Computed values

With N12, we obtain for the (110) surface of Pb4GeTe5 (space group I4) (21.3 Å film) an ionization energy of 4.20 eV.